Computed values

r²SCAN gives monoclinic ScZr2 (C2/m, monoclinic) an electronic DOS at the Fermi energy of 0.99 per eV per atom.